Compound, Symmetry, Functional, Remark, Result
cubic CdBaNaSb, "F4̄3m, No. 216", PET-OMat-S+D3(BJ) (machine-learned potential), without LO-TO splitting, highest zone-center phonon frequency 125 cm⁻¹
CsInBr3, R-3, GGA-PBEsol, -, mean electron effective mass 0.23 electron masses